Computed values

When AlGaNP (Pm) (1/1 SL) is calculated with GGA-PBE, the mean nearest-neighbor distance d_NN(Al) is 1.967 Å and the mean nearest-neighbor distance d_NN(Ga) is 2.069 Å.

We ran GGA-PBEsol on Ga2AlBN2As2 (Pc) (2/2 SL) and found that its mean nearest-neighbor distance d_NN(Al) is 1.875 Å and its mean nearest-neighbor distance d_NN(B) is 1.561 Å.